1. H interstitial defect in amorphous InGaZnO₄, cooling rate = 3 K/ps, per-site values, averaged: HSE06 (relaxed in HSE06) (remark: a learned potential made the glass; not checked against measurements; in r2SCAN it would probably ionise first at some sites) lowest single-hop barrier (charge -1, H moves among the metals) 0.69 eV